Calculated properties

Task: estimate the HSE06 on r²SCAN geometries result for an O atom (of a hydroxyl; neighbours Ga at 1.97 Å (which has 5 O), Ga at 1.99 Å (5 O), Zn at 2.37 Å (5 O); H at 0.990 Å; 0.99 Å from the defect) at interstitial H (charge +1; as a hydroxyl; nearest metals Ga at 2.3 Å, Ga at 2.5 Å, Ga at 2.5 Å, In at 2.6 Å and Zn at 3.0 Å) in amorphous indium gallium zinc oxide with an atomic ratio of In:Ga:Zn = 2:2:1 (remark: such values missed their lab check; a learned potential made the glass).
Answer: quadrupole coupling C_Q of ¹⁷O -5.07 MHz and field-gradient asymmetry η 0.43

Task: estimate the ωB97M-V//ωB97X-D3(BJ) result for the gas-phase dissociation Si(NsBu2)⁻ → Si⁻ + NsBu2 (remark: not checked against measurements; a ground state's spin is unsure).
Answer: dissociation energy at 0 K 2.67 eV

Task: estimate the PBE0-D3(BJ)//ωB97X-D3(BJ) result for gaseous LaH(NHMe)2 (name: hydridobis(methylamido)lanthanum) (remark: not checked against measurements).
Answer: vertical ionization energy 7.60 eV, adiabatic ionization energy (the cation is rearranged) 5.86 eV, vertical electron affinity 0.27 eV, adiabatic electron affinity 0.40 eV and anion vertical detachment energy 0.51 eV

Q: What does HISS give for a peroxo defect of charge +2 arising from hole self-trapping in noncrystalline In-Ga oxide (In:Ga molar ratio 1:1) (on atoms within a few Å of an O site at the top of the valence band, originally bonded to Ga at 1.82 Å, Ga at 1.88 Å, In at 2.26 Å) (remark: a learned potential made the glass; not checked against measurements, and a related check on crystals missed; one site in one model)?
A: The transition level below conduction band (+2/0) is 2.39 eV and the transition level above valence band (+2/0) is 1.40 eV.

Task: estimate the r²SCAN-D4//PBE0-D3(BJ) result for the gas-phase reaction Ir(iPr-amd)(CO)2 + NH3 → Ir(NH2)(CO)2 + HiPr-amd (iPr-amd: N,N'-diisopropylacetamidinato) (remark: not checked against measurements; the saddle lies below the separated products; the barrier from the reactants' complex may be much higher).
Answer: activation enthalpy at 298 K (one step, from separated reactants) -3.1 kJ/mol

Q: What does DFT (r2SCAN) give for an O atom (bonded to 1 Ga and 2 Zn; 3.72 Å from the defect) at interstitial H (charge +1; as a hydroxyl; nearest metals In at 2.6 Å, In at 2.6 Å, Zn at 2.8 Å, Ga at 3.0 Å and Ga at 3.0 Å) in underdense amorphous InGaZnO4 of density 5.53 g/cm³ (remark: such values missed their lab check; a learned potential made the glass)?
A: The quadrupole coupling C_Q of ¹⁷O is 5.40 MHz and the field-gradient asymmetry η is 0.69.

Task: estimate the binary-encounter-Bethe (BEB) theory on Hartree-Fock orbitals with an ωB97M-V threshold result for gaseous SeCl(NCO) (name: chloro(isocyanato)selenium) (remark: not checked against measurements).
Answer: total electron-impact ionization cross section at 70 eV 10.4 Å², total electron-impact ionization cross section at 100 eV 10.3 Å², total electron-impact ionization cross section at 200 eV 8.26 Å², total electron-impact ionization cross section at 500 eV 4.90 Å² and total electron-impact ionization cross section at 1000 eV 2.98 Å²

Task: estimate the harmonic transition-state theory on r²SCAN+rVV10//rev-vdW-DF2 result for the reaction Ir(cod)(Cp)* + O* → Ir(cyclo[CCH2CH2CHCHCH2CH2CH])(Cp)* + OH* on Ir(111) (cod: 1,5-cyclooctadiene) (remark: the same calculation in rev-vdW-DF2 missed its lab check on barriers; a lower path, on which other bonds change too, may exist).
Answer: log10 of the forward rate constant in s⁻¹ (200 °C, per site at unit coverages) 6.3, log10 of the forward rate constant in s⁻¹ (300 °C, per site at unit coverages) 7.5, log10 of the forward rate constant in s⁻¹ (400 °C, per site at unit coverages) 8.4 and log10 of the backward rate constant in s⁻¹ (300 °C, per site at unit coverages) -14.7